DFT results

P segregated at the Σ5 (210)[001] symmetric tilt grain boundary in fcc Rh, 1 solute atom per 0.81 nm² / DFT-r2SCAN (remark: not checked against measurements; the host has moments that may be an artifact) / solute segregation energy at the fracture surface, lowest-energy site of both surfaces, relative to a substitutional site in bulk Rh (negative means attraction to the surface): -2.63 eV